When ZrMo2B2 in I4/mmm is calculated with DFT (PBEsol), the lowest optical phonon frequency at Γ (imaginary shown as negative) is 157.9 cm^-1.
We ran r2SCAN meta-GGA on monoclinic Sr2Li2HfSe5 in C2/m and found that its hole effective mass m_h* harmonically averaged over directions is 0.498 m_0, its shear modulus (VRH average) is 25.33 GPa, its Hill-averaged Young's modulus is 63.48 GPa, its Poisson's ratio (Hill) is 0.253 and its longitudinal wave velocity of the polycrystalline aggregate is 3.851 km s⁻¹.
When tetragonal Sc3FeRh2 in P4/mmm is calculated with r2SCAN meta-GGA, the calculated bandgap is 0.0 eV.
We ran r2SCAN meta-GGA on rhombohedral Pb3SnSe3Te in R3m (-3% biaxial strain in the (0001) plane, other dimensions held) (remark: doubtful: differences from other cells or methods may come from unequal k-meshes, smearings or other settings; without LO-TO splitting) and found that its highest optical phonon frequency at Γ is 163 cm^-1.